Relaxed structures from a DFT study of interstitial Co at the perfect screw dislocation in Si (Fd-3m)

They can include metastable forms and reference structures, such as a clean host or a free molecule. Learned potentials proposed many of the starting structures, and made any amorphous part.

The defect in the dipole's cell (CoSi576, charge -1), relaxed in r2SCAN:
577
Lattice="20.3435 -18.8596 1.9249 19.8426 18.8596 -1.9245 0 0 15.3992" pbc="T T T"
Si 28.889 9.805 -0.958
Si 13.283 8.969 -0.689
Si 26.65 9.075 -0.727
Si 13.279 6.613 -0.625
Si 15.503 9.775 -0.552
Si 24.411 13.01 -0.574
Si 17.761 5.876 -0.459
Si 24.43 5.926 -0.524
Si 19.971 9.04 -0.491
Si 22.193 9.846 -0.533
Si 15.502 12.133 -0.523
Si 22.188 12.204 -0.483
Si 19.979 6.683 -0.447
Si 17.721 12.935 -0.444
Si 22.217 2.765 -0.284
Si 17.789 3.521 -0.318
Si 17.703 15.29 -0.315
Si 19.915 16.106 -0.293
Si 19.855 18.457 -0.051
Si 13.57 -0.456 0.048
Si 15.734 0.363 -0.029
Si 39.064 0.387 0.004
Si 5.599 0.441 0.078
Si 28.788 0.534 0.295
Si 24.646 -3.502 0.397
Si 13.503 -2.815 0.358
Si 5.49 2.786 0.355
Si 34.516 3.468 0.376
Si 26.867 -2.694 0.54
Si 32.29 2.655 0.504
Si 11.319 -3.708 0.642
Si 7.721 3.51 0.606
Si 11.305 -6.027 0.716
Si 7.712 5.884 0.704
Si 29.147 -6.674 0.845
Si 29.146 -9.036 0.922
Si 30.005 6.685 0.861
Si 30.016 9.038 0.929
Si 9.054 -6.694 1.041
Si 9.927 9.016 0.975
Si 9.927 6.652 1.052
Si 31.365 -5.911 1.194
Si 27.755 6.006 1.178
Si 12.163 9.758 1.197
Si 25.542 9.854 1.244
Si 31.359 -3.541 1.294
Si 27.744 3.685 1.253
Si 14.408 5.846 1.348
Si 25.543 12.217 1.303
Si 6.764 -2.665 1.377
Si 12.204 2.677 1.351
Si 16.631 6.645 1.441
Si 23.318 6.71 1.41
Si 16.625 9.002 1.389
Si 23.314 9.067 1.377
Si 18.845 9.807 1.434
Si 14.382 12.912 1.393
Si 4.545 -3.487 1.499
Si 33.589 -2.802 1.526
Si 25.558 2.796 1.54
Si 14.424 3.487 1.494
Si 21.099 5.904 1.487
Si 18.838 12.162 1.475
Si 21.056 12.969 1.465
Si 10.287 -0.552 1.602
Si 18.906 2.735 1.645
Si 21.114 3.548 1.627
Si 21.03 15.323 1.604
Si 33.488 -0.455 1.803
Si 25.501 0.435 1.84
Si 23.335 -0.38 1.919
Si 2.202 0.418 1.903
Si 12.405 0.352 1.883
Si 18.986 0.384 1.904
Si 35.71 0.358 1.905
Si 16.78 -0.433 1.954
Si 6.679 -0.34 2.026
Si 19.165 -16.121 2.176
Si 21.374 -15.305 2.199
Si 21.278 -3.539 2.209
Si 16.829 -2.786 2.186
Si 35.655 2.704 2.25
Si 21.349 -12.95 2.33
Si 19.088 -6.701 2.338
Si 21.306 -5.894 2.349
Si 14.618 -3.592 2.29
Si 23.489 -2.723 2.256
Si 4.368 3.576 2.282
Si 16.879 -12.223 2.369
Si 23.567 -12.146 2.407
Si 16.873 -9.865 2.421
Si 23.567 -9.788 2.44
Si 19.095 -9.058 2.379
Si 14.63 -5.946 2.419
Si 14.655 -13.029 2.46
Si 25.792 -6.625 2.516
Si 10.155 -2.777 2.51
Si 12.411 -9.093 2.621
Si 25.787 -8.981 2.579
Si 12.416 -6.745 2.629
Si 28.04 -3.491 2.586
Si 31.148 3.48 2.553
Si 28.029 -5.86 2.705
Si 8.815 2.867 2.654
Si 31.147 5.846 2.7
Si 28.8 0.566 2.813
Si 8.712 0.561 2.93
Si 28.889 9.834 2.907
Si 7.934 -5.87 3.035
Si 11.059 5.849 3.046
Si 32.512 -6.753 3.116
Si 28.9 2.872 3.095
Si 26.658 9.077 3.148
Si 7.947 -3.501 3.153
Si 30.25 -2.769 3.229
Si 11.062 3.483 3.184
Si 13.283 6.636 3.234
Si 26.657 6.721 3.162
Si 13.277 8.998 3.172
Si 24.434 5.935 3.332
Si 15.505 9.779 3.299
Si 22.19 9.841 3.316
Si 15.499 12.134 3.329
Si 24.407 13.002 3.266
Si 34.715 -3.591 3.444
Si 17.754 5.869 3.39
Si 19.974 6.678 3.401
Si 19.968 9.035 3.358
Si 22.185 12.198 3.364
Si 17.717 12.941 3.408
Si 36.928 -2.786 3.549
Si 3.396 -2.717 3.482
Si 15.561 2.698 3.478
Si 17.775 3.512 3.531
Si 24.452 3.58 3.464
Si 17.694 15.297 3.539
Si 22.241 2.769 3.568
Si 19.906 16.109 3.562
Si 26.766 -0.335 3.716
Si 3.245 -0.376 3.818
Si 36.884 -0.432 3.778
Si 15.606 0.355 3.831
Si 22.286 0.418 3.83
Si 32.504 0.355 3.846
Si 39.09 0.384 3.829
Si 19.838 18.459 3.825
Si 13.381 -0.461 3.931
Si 20.098 -0.402 3.858
Si 5.41 0.437 3.897
Si 22.504 -16.092 4.095
Si 18.032 -15.345 4.13
Si 17.95 -3.571 4.126
Si 20.16 -2.754 4.104
Si 30.383 -0.544 4.134
Si 24.637 -3.483 4.244
Si 13.49 -2.806 4.208
Si 5.477 2.796 4.209
Si 34.524 3.484 4.239
Si 18.008 -12.989 4.272
Si 24.69 -12.929 4.334
Si 20.228 -12.18 4.264
Si 20.221 -9.822 4.306
Si 22.443 -9.016 4.35
Si 15.754 -6.729 4.331
Si 22.439 -6.656 4.299
Si 17.972 -5.926 4.256
Si 13.536 -12.246 4.432
Si 15.755 -9.087 4.362
Si 24.661 -5.846 4.396
Si 26.857 -2.662 4.365
Si 32.3 2.679 4.379
Si 26.912 -12.147 4.506
Si 13.537 -9.893 4.499
Si 26.912 -9.792 4.52
Si 11.258 -3.528 4.458
Si 7.661 3.686 4.494
Si 11.265 -5.903 4.554
Si 7.671 6.006 4.569
Si 29.147 -6.681 4.697
Si 30.019 6.65 4.695
Si 29.141 -9.04 4.768
Si 9.929 9.029 4.825
Si 30.018 9.013 4.767
Si 9.048 -6.665 4.906
Si 9.923 6.67 4.896
Si 31.4 -6.017 5.023
Si 27.799 5.891 5.038
Si 31.41 -3.697 5.099
Si 27.813 3.52 5.143
Si 12.157 9.784 5.073
Si 25.529 9.875 5.092
Si 6.774 -2.697 5.199
Si 12.213 2.648 5.229
Si 14.408 5.832 5.197
Si 16.625 9.001 5.24
Si 23.31 9.069 5.227
Si 25.529 12.228 5.156
Si 14.383 12.909 5.249
Si 4.551 -3.501 5.338
Si 14.431 3.469 5.349
Si 21.095 5.908 5.335
Si 16.63 6.642 5.292
Si 23.313 6.713 5.261
Si 18.847 9.807 5.282
Si 18.841 12.164 5.322
Si 21.062 12.973 5.313
Si 33.6 -2.813 5.373
Si 25.579 2.794 5.39
Si 21.039 15.33 5.45
Si 8.693 0.532 5.452
Si 18.906 2.737 5.488
Si 21.118 3.553 5.47
Si 33.667 -0.455 5.681
Si 6.574 -0.372 5.731
Si 18.97 0.384 5.733
Si 25.677 0.448 5.657
Si 16.78 -0.435 5.759
Si 23.456 -0.369 5.759
Si 2.201 0.416 5.802
Si 35.835 0.357 5.758
Si 12.302 0.322 5.878
Si 19.177 -16.124 6.011
Si 21.386 -15.312 6.039
Si 16.825 -2.786 6.027
Si 14.615 -3.597 6.135
Si 21.288 -3.529 6.062
Si 23.502 -2.712 6.114
Si 35.703 2.7 6.081
Si 4.36 3.576 6.138
Si 21.356 -12.956 6.177
Si 16.883 -12.214 6.222
Si 19.098 -9.051 6.232
Si 19.093 -6.695 6.191
Si 21.312 -5.885 6.201
Si 14.661 -13.018 6.32
Si 23.575 -12.152 6.256
Si 16.877 -9.857 6.274
Si 23.567 -9.796 6.289
Si 14.63 -5.951 6.26
Si 12.406 -9.093 6.444
Si 25.794 -9.011 6.422
Si 12.407 -6.735 6.431
Si 25.787 -6.649 6.36
Si 28.009 -3.493 6.412
Si 8.823 2.755 6.362
Si 31.138 3.472 6.424
Si 28.012 -5.861 6.549
Si 10.164 -2.884 6.505
Si 31.135 5.841 6.559
Si 30.359 -0.564 6.656
Si 28.892 9.807 6.749
Si 10.268 -0.579 6.781
Si 7.917 -5.862 6.898
Si 30.257 -2.872 6.938
Si 11.042 5.847 6.887
Si 32.498 -6.719 7.014
Si 7.916 -3.497 7.035
Si 11.03 3.479 7.006
Si 26.65 6.728 6.965
Si 13.282 8.97 7.014
Si 26.654 9.075 6.97
Si 28.928 2.76 7.08
Si 13.278 6.613 7.076
Si 15.503 9.776 7.15
Si 24.411 13.01 7.127
Si 17.762 5.877 7.242
Si 24.435 5.93 7.172
Si 19.971 9.041 7.209
Si 22.193 9.846 7.168
Si 15.501 12.133 7.182
Si 22.187 12.205 7.217
Si 34.709 -3.602 7.296
Si 3.414 -2.719 7.324
Si 15.58 2.705 7.335
Si 24.454 3.577 7.312
Si 19.98 6.684 7.253
Si 17.72 12.935 7.256
Si 36.918 -2.785 7.409
Si 22.242 2.769 7.409
Si 17.789 3.522 7.382
Si 17.698 15.29 7.386
Si 19.91 16.106 7.408
Si 32.408 0.323 7.55
Si 22.294 0.416 7.642
Si 13.571 -0.455 7.749
Si 3.373 -0.375 7.678
Si 20.086 -0.401 7.688
Si 26.65 -0.373 7.692
Si 36.879 -0.435 7.674
Si 15.735 0.363 7.673
Si 39.066 0.385 7.702
Si 19.851 18.458 7.652
Si 5.598 0.442 7.779
Si 22.492 -16.09 7.957
Si 18.061 -15.339 7.967
Si 17.945 -3.565 7.974
Si 20.156 -2.752 7.952
Si 28.761 0.535 7.97
Si 18.016 -12.985 8.119
Si 20.233 -12.178 8.11
Si 22.438 -6.662 8.149
Si 17.965 -5.921 8.106
Si 24.64 -3.503 8.095
Si 13.504 -2.814 8.059
Si 5.488 2.787 8.056
Si 34.562 3.472 8.05
Si 24.691 -12.928 8.194
Si 20.224 -9.823 8.155
Si 15.75 -9.085 8.214
Si 22.444 -9.018 8.198
Si 15.746 -6.727 8.183
Si 24.659 -5.861 8.244
Si 26.855 -2.691 8.239
Si 32.364 2.653 8.173
Si 13.524 -12.236 8.285
Si 13.523 -9.871 8.347
Si 11.319 -3.705 8.343
Si 7.719 3.511 8.307
Si 26.906 -12.126 8.405
Si 26.909 -9.775 8.398
Si 11.306 -6.025 8.419
Si 7.711 5.886 8.403
Si 29.142 -6.663 8.544
Si 29.144 -9.028 8.62
Si 30.022 6.651 8.561
Si 30.025 9.014 8.623
Si 9.055 -6.692 8.745
Si 9.925 9.02 8.672
Si 9.926 6.656 8.751
Si 31.353 -5.884 8.892
Si 27.766 6.002 8.872
Si 12.159 9.769 8.893
Si 25.544 9.849 8.943
Si 31.344 -3.504 8.992
Si 27.775 3.682 8.954
Si 14.408 5.846 9.048
Si 25.544 12.213 9.002
Si 6.764 -2.664 9.079
Si 12.204 2.678 9.05
Si 16.631 6.647 9.141
Si 23.321 6.709 9.108
Si 16.624 9.004 9.091
Si 23.316 9.065 9.075
Si 18.845 9.808 9.134
Si 14.377 12.919 9.095
Si 4.544 -3.486 9.2
Si 33.589 -2.814 9.218
Si 25.581 2.797 9.237
Si 14.424 3.487 9.194
Si 21.102 5.904 9.184
Si 18.837 12.163 9.176
Si 21.055 12.969 9.165
Si 10.287 -0.551 9.303
Si 18.914 2.735 9.34
Si 21.124 3.548 9.318
Si 21.028 15.323 9.303
Si 33.48 -0.482 9.491
Si 25.524 0.44 9.548
Si 23.355 -0.378 9.621
Si 35.698 0.348 9.595
Si 2.198 0.417 9.604
Si 12.405 0.353 9.583
Si 18.989 0.385 9.606
Si 16.783 -0.432 9.655
Si 6.678 -0.339 9.726
Si 19.161 -16.122 9.873
Si 21.371 -15.306 9.898
Si 21.284 -3.537 9.911
Si 16.832 -2.786 9.886
Si 35.658 2.693 9.942
Si 21.348 -12.951 10.03
Si 19.089 -6.7 10.038
Si 21.308 -5.892 10.049
Si 14.62 -3.592 9.99
Si 23.495 -2.722 9.961
Si 4.363 3.576 9.983
Si 16.882 -12.221 10.069
Si 23.566 -12.147 10.107
Si 16.876 -9.864 10.122
Si 23.566 -9.789 10.14
Si 19.096 -9.057 10.079
Si 14.631 -5.948 10.119
Si 14.661 -13.029 10.159
Si 25.79 -6.627 10.216
Si 10.155 -2.776 10.211
Si 31.199 3.404 10.184
Si 12.413 -9.098 10.322
Si 25.785 -8.981 10.279
Si 12.417 -6.749 10.329
Si 28.024 -3.487 10.279
Si 28.022 -5.854 10.406
Si 28.788 0.559 10.443
Si 8.814 2.868 10.354
Si 31.141 5.764 10.4
Si 8.712 0.562 10.63
Si 28.892 9.82 10.599
Si 7.935 -5.871 10.736
Si 11.059 5.851 10.744
Si 32.504 -6.738 10.812
Si 28.814 2.862 10.841
Si 26.66 9.068 10.845
Si 7.947 -3.501 10.854
Si 30.22 -2.735 10.932
Si 11.062 3.484 10.883
Si 13.283 6.638 10.931
Si 26.659 6.711 10.858
Si 13.276 9.001 10.867
Si 24.434 5.93 11.03
Si 15.503 9.784 11
Si 22.191 9.838 11.015
Si 15.495 12.14 11.03
Si 24.408 12.999 10.965
Si 34.707 -3.585 11.149
Si 17.755 5.869 11.089
Si 19.975 6.677 11.099
Si 19.969 9.034 11.057
Si 22.186 12.196 11.063
Si 17.715 12.943 11.108
Si 3.394 -2.718 11.182
Si 15.563 2.698 11.175
Si 17.779 3.512 11.227
Si 24.451 3.576 11.155
Si 17.693 15.299 11.238
Si 36.921 -2.784 11.251
Si 22.242 2.767 11.263
Si 19.905 16.109 11.262
Si 26.805 -0.342 11.41
Si 3.243 -0.377 11.518
Si 36.87 -0.43 11.478
Si 32.496 0.346 11.503
Si 15.606 0.355 11.53
Si 22.297 0.415 11.53
Si 39.079 0.384 11.53
Co 30.563 1.607 11.459
Si 19.832 18.459 11.525
Si 13.381 -0.462 11.63
Si 20.106 -0.403 11.559
Si 5.408 0.437 11.597
Si 22.497 -16.092 11.797
Si 18.03 -15.349 11.833
Si 17.952 -3.572 11.826
Si 20.163 -2.755 11.805
Si 24.643 -3.489 11.947
Si 13.49 -2.807 11.908
Si 30.397 -0.576 11.938
Si 5.475 2.796 11.908
Si 34.539 3.477 11.939
Si 18.005 -12.992 11.973
Si 24.689 -12.93 12.034
Si 20.225 -12.182 11.965
Si 20.22 -9.824 12.006
Si 22.442 -9.018 12.05
Si 15.753 -6.735 12.031
Si 22.438 -6.659 11.999
Si 17.971 -5.928 11.956
Si 13.518 -12.271 12.131
Si 15.751 -9.094 12.063
Si 24.66 -5.85 12.096
Si 26.861 -2.668 12.079
Si 32.325 2.775 12.146
Si 26.911 -12.147 12.206
Si 13.534 -9.912 12.197
Si 26.912 -9.792 12.22
Si 11.259 -3.532 12.157
Si 7.66 3.686 12.194
Si 11.265 -5.907 12.253
Si 7.671 6.006 12.269
Si 29.146 -6.678 12.394
Si 30.012 6.622 12.384
Si 29.141 -9.037 12.466
Si 9.93 9.029 12.523
Si 30.015 8.991 12.459
Si 9.05 -6.675 12.601
Si 9.923 6.671 12.595
Si 31.395 -6.001 12.719
Si 27.786 5.881 12.745
Si 31.407 -3.676 12.791
Si 12.158 9.784 12.768
Si 25.53 9.871 12.789
Si 6.773 -2.698 12.898
Si 12.214 2.648 12.927
Si 27.734 3.512 12.864
Si 14.408 5.833 12.894
Si 16.625 9.001 12.938
Si 23.311 9.066 12.926
Si 25.53 12.224 12.854
Si 4.551 -3.504 13.036
Si 14.433 3.47 13.046
Si 21.094 5.906 13.034
Si 16.63 6.641 12.99
Si 23.311 6.708 12.959
Si 18.848 9.806 12.981
Si 18.842 12.164 13.021
Si 14.38 12.922 12.95
Si 21.062 12.972 13.012
Si 33.593 -2.787 13.075
Si 25.528 2.784 13.106
Si 21.04 15.329 13.148
Si 8.693 0.531 13.151
Si 18.905 2.736 13.185
Si 21.115 3.55 13.165
Si 25.698 0.439 13.348
Si 6.574 -0.373 13.43
Si 33.64 -0.422 13.362
Si 18.969 0.383 13.43
Si 16.779 -0.436 13.458
Si 23.471 -0.375 13.459
Si 2.197 0.415 13.502
Si 35.82 0.36 13.463
Si 12.302 0.322 13.576
Si 19.167 -16.126 13.72
Si 21.378 -15.315 13.743
Si 16.824 -2.788 13.726
Si 14.614 -3.6 13.834
Si 21.29 -3.53 13.764
Si 23.506 -2.717 13.815
Si 35.685 2.698 13.802
Si 4.36 3.575 13.838
Si 21.353 -12.958 13.878
Si 16.879 -12.214 13.922
Si 19.098 -9.051 13.931
Si 19.093 -6.695 13.891
Si 21.313 -5.886 13.901
Si 14.659 -13.023 14.018
Si 23.572 -12.155 13.956
Si 16.877 -9.858 13.973
Si 23.566 -9.798 13.989
Si 14.628 -5.956 13.959
Si 12.402 -9.104 14.139
Si 25.792 -9.015 14.122
Si 12.406 -6.744 14.129
Si 25.787 -6.654 14.059
Si 28.011 -3.512 14.113
Si 8.824 2.754 14.06
Si 31.099 3.519 14.149
Si 10.164 -2.886 14.203
Si 28.013 -5.873 14.253
Si 31.121 5.872 14.275
Si 30.382 -0.608 14.413
Si 10.268 -0.58 14.479
Si 7.918 -5.866 14.593
Si 11.042 5.847 14.586
Si 32.501 -6.719 14.704
Si 7.917 -3.501 14.732
Si 30.258 -2.911 14.659
Si 11.031 3.478 14.705
Si 26.644 6.729 14.666
Si 28.896 2.76 14.777
Si 34.71 -3.583 14.993
Si 3.415 -2.72 15.023
Si 15.579 2.705 15.034
Si 24.42 3.57 15.021
Si 36.921 -2.782 15.111
Si 32.407 0.329 15.264
Si 22.289 0.411 15.333
Si 3.374 -0.376 15.375
Si 20.082 -0.404 15.384
Si 26.669 -0.37 15.403
Si 36.875 -0.432 15.372
Si 20.153 -2.755 15.65
Si 22.491 -16.091 15.657
Si 18.048 -15.339 15.681
Si 17.942 -3.566 15.673
Si 18.013 -12.985 15.819
Si 20.231 -12.179 15.81
Si 22.439 -6.662 15.849
Si 17.964 -5.923 15.805
Si 24.691 -12.929 15.893
Si 20.224 -9.823 15.854
Si 15.749 -9.085 15.913
Si 22.444 -9.018 15.898
Si 15.745 -6.728 15.882
Si 24.661 -5.861 15.943
Si 13.52 -12.236 15.984
Si 13.521 -9.872 16.046
Si 26.906 -12.128 16.105
Si 26.909 -9.778 16.098
